{"formula": "amorphous InGaZnO4 of low density (5.53 g/cm³)", "case": "Ga atom (bonded to 4 O; 3.84 Å from the defect) at an O vacancy holding one H (charge +1; as H on metal; the missing O was bonded to 2 In and 1 Ga; nearest metals In at 2.1 Å, In at 2.2 Å, Ga at 2.9 Å, Zn at 3.8 Å and Zn at 4.1 Å)", "xc": "r2SCAN", "remark": "such values missed their lab check; a learned potential made the glass", "nuclear quadrupole coupling constant C_Q of ⁷¹Ga [MHz]": -23.7, "η_Q": 0.51}
{"formula": "methylated a-SiO₂ representing SiOCH, with surface densities of 2.8 nm⁻² for Si-CH₃ and 1.4 nm⁻² for OH", "case": "trimethylamine adsorbed, lateral cell area: 1.45 nm²", "xc": "HSE06-D3(BJ)//r2SCAN+rVV10", "remark": "not checked against measurements; one patch of a glass that a learned potential made; the slab may have a lower form", "adsorption energy for molecular (undissociated) adsorption, negative if favorable [eV]": -0.83}